Calculated properties

[DFT (PBEsol)] TaScB2 in Pmn21, (110) slab, d_slab = 8.4 Å: mean distance to the nearest neighbour = 2.067 Å, distance between the film's outermost nuclei = 7.808 Å, shortest distance between two atoms = 1.780 Å
[DFT-LDA] PbSe, slab cut parallel to the (110) plane, around 15 angstroms thick, outermost lead swapped out for germanium: mean distance to the nearest neighbour = 2.855 Å, height between the outermost atoms = 12.65 Å, distance from a replaced site to the nearest atom of the rest of the film = 2.657 Å
[DFT (PBEsol)] Nb3SnS8, sheet: mean distance to the nearest neighbour = 2.474 Å, height between the outermost atoms = 2.907 Å, lattice constant a = 7.046 Å, mean distance from Sn to its 6 nearest neighbours = 2.581 Å, mean distance from Nb to its 6 nearest neighbours = 2.471 Å
[DFT (PBEsol)] GeO2 in I41/amd, (001) surface, 9.1 Å film: mean distance to the nearest neighbour = 1.887 Å, distance between the film's outermost nuclei = 7.814 Å, shortest distance between two atoms = 1.868 Å
[DFT (PBE)] Co4Ir in C2/m, (001) slab, d_slab = 10.7 Å: mean distance to the nearest neighbour = 2.466 Å, distance between the film's outermost nuclei = 9.554 Å, shortest distance between two atoms = 2.446 Å
[DFT (PBEsol)] Al3CuLa, slab cut parallel to the (100) plane, around 8 angstroms thick, outermost copper swapped out for nickel: mean distance to the nearest neighbour = 2.559 Å, height between the outermost atoms = 6.654 Å, distance from a replaced site to the nearest atom of the rest of the film = 2.358 Å
[PBE+D3(BJ)] HfSe2 in P63/mmc, isolated sheet, thickness of 4 layers: mean distance to the nearest neighbour = 2.687 Å, height between the outermost atoms = 22.59 Å, mean spacing of the layers = 6.410 Å
[DFT (PBE)] MoWSi4 in Cmmm, (010) slab, d_slab = 7.9 Å: mean distance to the nearest neighbour = 2.544 Å, distance between the film's outermost nuclei = 6.354 Å, shortest distance between two atoms = 2.528 Å
[DFT (PBEsol)] Cu2NCl in C2, (100) surface, 4.7 Å film: mean distance to the nearest neighbour = 1.955 Å, distance between the film's outermost nuclei = 4.546 Å, shortest distance between two atoms = 1.846 Å
[DFT (PBEsol)] cuprite Cu2O, (111) slab, d_slab = 7.3 Å: mean distance to the nearest neighbour = 1.830 Å, distance between the film's outermost nuclei = 6.176 Å, shortest distance between two atoms = 1.813 Å
[DFT (PBEsol)] MnP-type IrSi, (100) slab, d_slab = 11.1 Å: mean distance to the nearest neighbour = 2.388 Å, distance between the film's outermost nuclei = 9.999 Å, shortest distance between two atoms = 2.357 Å
[DFT (PBE)] Lu2Si3N4O3 in P-421m, (100) surface, 11.4 Å film: mean distance to the nearest neighbour = 1.752 Å, distance between the film's outermost nuclei = 10.19 Å, shortest distance between two atoms = 1.585 Å
[DFT (PBEsol)] Al4Ni3Pt in P4/mmm, (110) slab, d_slab = 4.1 Å: mean distance to the nearest neighbour = 2.453 Å, distance between the film's outermost nuclei = 2.205 Å, shortest distance between two atoms = 2.429 Å
[DFT (PBE)] Pd, slab cut parallel to the (001) plane, around 10 angstroms thick, outermost palladium swapped out for platinum: mean distance to the nearest neighbour = 2.762 Å, height between the outermost atoms = 7.782 Å, distance from a replaced site to the nearest atom of the rest of the film = 2.756 Å
[r2SCAN meta-GGA] GaInAs2 in Pmn21, (100) slab, d_slab = 12.4 Å: mean distance to the nearest neighbour = 2.486 Å, distance between the film's outermost nuclei = 11.13 Å, shortest distance between two atoms = 2.405 Å
[DFT (PBEsol)] ReTe2 in Pa-3, (110) surface, 4.6 Å film: mean distance to the nearest neighbour = 2.608 Å, distance between the film's outermost nuclei = 4.024 Å, shortest distance between two atoms = 2.563 Å
[DFT (PBE)] hcp Sc in P63/mmc, (10-10) slab, d_slab = 14.4 Å: mean distance to the nearest neighbour = 3.169 Å, distance between the film's outermost nuclei = 12.28 Å, shortest distance between two atoms = 3.111 Å
[DFT-LDA] MnS in Fm-3m, (110) surface, 5.1 Å film: mean distance to the nearest neighbour = 2.267 Å, distance between the film's outermost nuclei = 3.249 Å, shortest distance between two atoms = 2.186 Å
[DFT (PBEsol)] CuPt-ordered In2SbAs in R3m, (11-20) surface, 8.9 Å film: mean distance to the nearest neighbour = 2.675 Å, distance between the film's outermost nuclei = 7.668 Å, shortest distance between two atoms = 2.623 Å
[DFT (PBEsol)] Zn2SiO4 in Pbam, (010) slab, d_slab = 14.1 Å: mean distance to the nearest neighbour = 1.840 Å, distance between the film's outermost nuclei = 12.48 Å, shortest distance between two atoms = 1.753 Å
[DFT (PBEsol)] ZnMg2O3 in P-3m1, (10-10) slab, d_slab = 10.4 Å: mean distance to the nearest neighbour = 1.988 Å, distance between the film's outermost nuclei = 9.456 Å, shortest distance between two atoms = 1.873 Å
[DFT (PBE)] LaSe, slab cut parallel to the (001) plane, around 9 angstroms thick, outermost lanthanum swapped out for gadolinium: mean distance to the nearest neighbour = 2.922 Å, height between the outermost atoms = 6.315 Å, distance from a replaced site to the nearest atom of the rest of the film = 2.776 Å
[DFT (PBE)] SrCdAlSi2 in P3m1, (11-20) surface, 4.3 Å film: mean distance to the nearest neighbour = 2.650 Å, distance between the film's outermost nuclei = 2.556 Å, shortest distance between two atoms = 2.480 Å
[DFT (PBEsol)] Pb4SnSe5 in I4/mmm, (100) surface, 8.6 Å film: mean distance to the nearest neighbour = 2.838 Å, distance between the film's outermost nuclei = 6.441 Å, shortest distance between two atoms = 2.787 Å
[DFT (PBEsol)] FeF2 in P42/mnm, (001) slab, d_slab = 4.2 Å (remark: not the ground state): mean distance to the nearest neighbour = 1.919 Å, distance between the film's outermost nuclei = 2.711 Å, shortest distance between two atoms = 1.915 Å
[DFT (PBE)] CuAuSb2, slab cut parallel to the (10-10) plane, around 11 angstroms thick, outermost antimony swapped out for lead: mean distance to the nearest neighbour = 2.699 Å, height between the outermost atoms = 10.29 Å, distance from a replaced site to the nearest atom of the rest of the film = 2.887 Å
[DFT (PBEsol)] WRuO4 in Cmmm, (100) surface, 10.1 Å film: mean distance to the nearest neighbour = 1.922 Å, distance between the film's outermost nuclei = 9.759 Å, shortest distance between two atoms = 1.802 Å
[DFT (PBE)] Al3Ga2 in C2/m, (010) slab, d_slab = 5.9 Å: mean distance to the nearest neighbour = 2.821 Å, distance between the film's outermost nuclei = 4.603 Å, shortest distance between two atoms = 2.788 Å
[DFT (PBEsol)] PtS, slab cut parallel to the (101) plane, around 9 angstroms thick, outermost sulfur swapped out for oxygen: mean distance to the nearest neighbour = 2.155 Å, height between the outermost atoms = 6.330 Å, distance from a replaced site to the nearest atom of the rest of the film = 2.004 Å
[DFT (PBEsol)] Zn2Mg5O7 in C2/m, (001) slab, d_slab = 13.2 Å: mean distance to the nearest neighbour = 2.045 Å, distance between the film's outermost nuclei = 12.32 Å, shortest distance between two atoms = 1.948 Å
[DFT (PBE)] α-Co, (0001) slab, d_slab = 10.1 Å: mean distance to the nearest neighbour = 2.447 Å, distance between the film's outermost nuclei = 7.997 Å, shortest distance between two atoms = 2.434 Å
[DFT (PBE)] NbTi3N4 in I4/mmm, (100) slab, d_slab = 10.7 Å: mean distance to the nearest neighbour = 2.089 Å, distance between the film's outermost nuclei = 8.862 Å, shortest distance between two atoms = 2.022 Å